vacancy-compensated Mg-doped ZrO2 (monoclinic, P21/c) with 3.12% Mg on cation sites and 1.56% vacancies on O sites, Zr31MgO63 SQS supercell, one configuration, matched to the polar phase's (111) plane at +1% biaxial strain, own lowest-energy orientation by DFT (LDA) (remark: not checked against measurements; the monoclinic phase is strongly distorted) → total energy relative to the ferroelectric orthorhombic (Pca2_1) film 21.1 meV per formula unit
m-HfO2 (P21/c), polar-phase (011) in-plane lattice, ε∥ = -2%, this phase in its lowest-energy epitaxial orientation by DFT (PBEsol) (remark: not checked against measurements) → total energy relative to the ferroelectric orthorhombic (Pca2_1) film -51.7 meV per formula unit